1. amorphous oxide of In and Zn in the atomic ratio 2:1, O atom (bonded to 2 In and 2 Zn; 3.16 Å from the defect) at an O vacancy (charge +2; the missing O was bonded to 1 In and 3 Zn; nearest metals Zn at 2.0 Å, Zn at 2.0 Å, Zn at 2.3 Å, In at 2.7 Å and In at 3.3 Å): LAK on r²SCAN geometries (remark: such values missed their lab check; a learned potential made the glass) quadrupole coupling C_Q of ¹⁷O 0.86 MHz
2. ScAu2In (space group Fm-3m): PBEsol + Boltzmann transport with electron-phonon scattering (remark: the same calculation in r2SCAN missed its lab check; the phonons aren't converged) phonon-limited resistivity at 295 K 23.6 μΩ cm, electron mean free path at 295 K, as ρλ over the phonon-limited resistivity 4.69 nm
3. NiCuSb2 (space group P-3m1), averaged over orientations, single crystal with fully diffuse surfaces: r²SCAN + spin-orbit coupling + a Boltzmann size-effect model (remark: not checked against measurements; its bulk resistivity comes from a calculation that missed its lab check) thin-film resistivity at 295 K (5 nm thick) 21.8 μΩ cm, thin-film resistivity at 295 K (10 nm thick) 16.1 μΩ cm, thin-film resistivity at 295 K (20 nm thick) 12.9 μΩ cm, thin-film resistivity at 295 K (50 nm thick) 11.0 μΩ cm
4. dimerized Si(100)-(2×1) surface saturated with one H atom per dimer atom, reaction Si-H* + Ru(EtCp)2 → Si-Ru(EtCp)* + EtCpH (Ru(EtCp)2 = bis(ethylcyclopentadienyl)ruthenium) at a full inhibitor layer of butylphosphonic acid (bound by BuPO3H2 + H* → PC4H10O3* + H2; 5.1 per nm²), less one molecule per cell,, 1.18 nm² periodic slab, gas held at 10 Pa: transition-state theory on rev-vdW-DF2//r²SCAN+rVV10 (remark: not checked against measurements; a structure isn't fully relaxed; a surface atom is drawn up, over an unknown barrier; from a constrained structure, not a true saddle; its electronic state is in doubt; other bonds change too; the final products' energy is unknown; with estimated vibrations) log10 of the net rate per site in s⁻¹, ignoring competing reactions (150 °C) -72.0, log10 of the net rate per site in s⁻¹, ignoring competing reactions (250 °C) -58.9, log10 of the net rate per site in s⁻¹, ignoring competing reactions (350 °C) -49.9
5. bare TiN(100), bis(cyclopentadienyl)ruthenium adsorbed on a full inhibitor layer of pyridine (bound by pyridine → C5H4N* + ½ H2; 4.5 per nm²), 1.78 nm² cell, gas at 10 Pa: transition-state theory on r²SCAN+rVV10 (remark: not checked against measurements; with estimated vibrations) log10 of the equilibrium fractional coverage by the intact molecule, ignoring reactions (250 °C) -7.2
6. gaseous WF4(NH2), name: amidotetrafluorotungsten: ωB97X-D3(BJ) Hirshfeld charge on the W atom 0.84 e, least positive Hirshfeld charge on one F atom -0.25 e, most positive Hirshfeld charge on one F atom -0.18 e, Hirshfeld charge on the amido ligand 0.02 e, Hirshfeld spin population on the W atom 0.78, lowest Hirshfeld spin population on one F atom 0.01
7. V_O with added H near the a-SiO2/a-InGaZnO4 interface (model 2), depth in a-InGaZnO4 = 3.2 Å, relative to interface 1: r²SCAN (remark: one site in one model; a nearby site is lower; a lower state of another sort isn't counted; a lower structure may be missing; the passivant doesn't stay bonded at the defect; includes a wider rearrangement of the stack; not checked against measurements) binding energy (positive if bound) relative to a free H atom (charge +2 before and after) 3.07 eV
8. CoSi (cobalt monosilicide) (space group P213, no. 198), suspended (100)-oriented film, 2.41 nm in thickness,, 44-atomic-layer slab, Co/Si termination on both sides, each cut 0.87 Å above the adjacent Co/Si layer: r²SCAN (remark: magnetic here, unlike the bulk, perhaps spuriously; functionals differ widely on its moments) largest atomic magnetic moment 0.84 μB, lowest atomic magnetic moment (negative if opposed to the largest) -0.17 μB, net sum of the atomic magnetic moments (per 44-atom cell) 3.22 μB
9. bare W(100) surface, one impact of a neutral 15 eV He atom, incident along the normal, on a line that passes 1.81 Å from W at the top and 1.89 Å from W at the top, slab at 0 K: RPBE on r²SCAN geometries (remark: not checked against measurements; one trajectory, not a mean) lasting energy change (of the relaxed slab holding the He and whatever left it, at rest, over the untouched slab and the free projectile) 6.05 eV
10. the gas-phase reaction WF6 + SiH(OSiH3)3 → WHF5 + SiF(OSiH3)3, second reactant: a molecular model of a hydride; surface modeled: silica: PW6B95-D3(BJ)//ωB97X-D3(BJ) (remark: not checked against measurements) activation enthalpy at 298 K (from separated reactants, singlet path) 85.0 kJ/mol
11. O vacancy near the interface of SiO2 deposited on the polar faces of GaN, a-SiO2/GaN(000-1) N-face, interface 2, 2.7 Å into the a-SiO2, site bonded to 2 Si: HSE (remark: one site in one model; a metastable level; this method missed its lab check; includes rebonding) vertical level above valence band of GaN (charge 0 to +1) 0.34 eV, relaxation energy after the vertical transition (charge 0 to +1) 2.16 eV, mass-weighted displacement ΔQ between the charge states (+1/0) 8.1 amu^½ Å
12. gas-phase dissociative electron attachment e⁻ + AlH2(vinyl) → AlH(vinyl)⁻ + H: PBE0-D3(BJ)//ωB97X-D3(BJ) (remark: not checked against measurements) thermochemical threshold energy at 0 K 2.43 eV
13. chlorinated rutile TiO2(110), with 2.6 terminal Cl and 2.6 bridging Cl per nm², surface Ti atom (bonded to 5 O; 2.7 Å below the surface's top heavy atom; one of 3 alike): r²SCAN on r²SCAN+rVV10 geometries Bader charge of Ti (ground state) 2.29 e, Bader charge of Ti (with the core hole, counting its charge) 2.08 e, range of the initial-state Ti 2p3/2 shifts over the like atoms (highest less lowest) 0.10 eV
14. tetragonal (P42/nmc) ZrO2:Al,F with Al at a cation-site fraction of 6.25% and F at an anion-site fraction of 3.12%, zero pressure, one Zr30Al2O62F2 SQS: LDA (remark: not checked against measurements) shortest edge of the pseudocubic cell 5.021 Å, middle edge of the pseudocubic cell 5.022 Å, longest edge of the pseudocubic cell 5.121 Å
15. RuAl (space group Pm-3m), randomly placed interstitial C atoms, 11.8 per 100 lattice sites, atoms at rest, averaged over directions: r²SCAN + Kubo-Greenwood on PBEsol geometries (remark: not checked against measurements) residual resistivity 87.6 μΩ cm, residual resistivity per defect concentration 7.4 μΩ cm per % of sites
16. F on O's site in amorphous In-Ga-Zn oxide (In:Ga:Zn = 2:2:1), at an O site originally bonded to Ga at 1.93 Å, In at 2.09 Å, Zn at 2.15 Å, In at 2.15 Å, Fermi level at the conduction band minimum, against ½F2 and ½O2: HSE06 (relaxed in HSE06) (remark: a learned potential made the glass; not checked against measurements; one site in one model) formation energy (charge +1) -0.93 eV
17. the reaction SiHF3* → SiHF2* + F* on Rh(211): r²SCAN+rVV10//rev-vdW-DF2 (remark: not checked against measurements; the slab's lower magnetic state isn't used) reaction energy (each species adsorbed separately) -0.02 eV
18. gas-phase reaction Y(OMe)3 + NH3 → Y(NH2)(OMe)2 + MeOH: PBE0-D3(BJ)//ωB97M-V (remark: not checked against measurements; the saddle lies below the separated products; the reactants first form a complex; the barrier from the reactants' complex may be much higher) activation enthalpy at 298 K (one step, from separated reactants) -31.9 kJ/mol
19. gaseous GaMe2(CH2tBu), name: dimethyl(neopentyl)gallium: binary-encounter-Bethe (BEB) theory on Hartree-Fock orbitals with an ωB97M-V threshold (remark: not checked against measurements) peak total electron-impact ionization cross section 22.3 Å², electron energy at the peak of the ionization cross section 74 eV
20. O at the (11-24)[1-100] symmetric tilt grain boundary in hcp Ru, interstitial, 1.55 solute atoms per nm²: r²SCAN + Landauer transport (remark: this method missed its lab check on pure metals' clean boundaries; may not be converged) specific resistance added to the clean boundary's -0.080 fΩ m², specific resistance 0.662 fΩ m², mean electron reflection probability 53.9 %, Landauer conductance per area 0.8137 ×10¹⁵ S/m²
21. a-InGaZnO4 cooled at a rate of 3 × 10¹² K/s, O atom (bonded to 3 Ga; 3.56 Å from the defect) at an O vacancy holding one H (charge -1; as H on metal; the missing O was bonded to 1 In, 1 Ga and 2 Zn; nearest metals Ga at 1.2 Å, Ga at 1.7 Å, Ga at 2.8 Å, Zn at 3.0 Å and In at 3.3 Å): r²SCAN (remark: not checked against measurements; a learned potential made the glass; it may ionize in a larger cell; metals trap two of the electrons, and in HSE06 such forms are almost never as stable as charge +1; without the cell's charged background, about 0.2 eV higher per unit of positive charge; with the core hole its sign may differ) initial-state O 1s binding-energy shift (relative to its element's mean in the defect-free film) 0.00 eV, initial-state O 1s binding-energy shift (relative to the same atom without the defect) -0.21 eV
22. perovskite-phase SrHfO3 with 1 scandium substituted for hafnium and 1 hydrogen interstitial for every 8 formula units, lowest-energy configuration found, zero stress, space group P1: r²SCAN+rVV10 (remark: not checked against measurements) share of O in the valence band edge 0.93, share of Hf in the conduction band edge 0.79, share of Sr in the conduction band edge 0.10, share of O in the conduction band edge 0.06, share of Sc in the conduction band edge 0.05
23. second intermediate in the aqueous cleavage of the Si-H bond of Si(GeH3)(OH)2-H (a cluster model of SiGe) by F⁻, 3 further explicit waters, etchant at 1 mol/L, associative path; at this point: with the bond broken and a new group on the center: B3LYP-D4/C-PCM Si-H distance (bond to the leaving group) 3.425 Å, Si-F distance (new bond) 1.632 Å, angle between the new bond and the bond to the leaving group 135 degrees
24. Ta (tantalum) (space group Im-3m, no. 229), substitutional Rh (RhTa): r²SCAN + defect scattering theory residual resistivity in the dilute limit 2.30 μΩ cm per at.%